Computed values

With r²SCAN+rVV10, we obtain for Cu3Te2 in P4mm, no. 99 a calculated density of 7.70 g cm⁻³, an E_coh of 3.52 eV per atom and a D(EF) of 0.34 per eV per atom.